FeThI5Cl in P1 was studied in HSE06 hybrid DFT, where its HSE06 band gap equals 3.00 eV.
Within HSE06 hybrid DFT, β-lithium iron phosphate is found to have a HSE06 band gap of 4.17 eV.
Within HSE06 hybrid DFT, Ba2Sr2Cu2Fe2O9 in P4/mmm is found to have a HSE06 band gap of 1.94 eV.
KLa₂Cu₂As₃ (potassium lanthanum copper arsenide) in #160 was studied in HSE06 hybrid DFT, where its HSE06 band gap equals 0.00 eV.